Computed values

compound & case & functional & remark & core-level Al 2p3/2 binding energy (from the vacuum level of the adsorbate-free surface, calibrated to one measured line) [eV] \\
\hline
bare α-Al2O3(0001) & surface Al atom (bonded to 3 O, and to N of the adsorbate; 0.4 Å above the adsorbate-free surface's top heavy atom; one of 2 alike) beside the adsorbed product of the step Hf(NEtMe)4 → Hf(NEtMe)3* + NEtMe*, coverage 0.73 per nm² & HSE06 ΔSCF on r2SCAN+rVV10 geometries & its lab check passed, but had no case like this; its calibration, in a metal, may not carry over; the product may have lower forms & 78.06 \\